Calculated properties

formula, space group, system, method, calculated band gap [eV]
NaCu7O4, C2/m, under +3% shear between [010] and [001], PBE+U, 0.95